| formula | symmetry | case | method | density of states N(E) averaged over approximately EF ± 0.4 eV [states/eV per atom] |
|---|---|---|---|---|
| Ca2RhPt3 | R-3m | neutral C interstitial, 24-atom cell | MGGAC | 0.511 |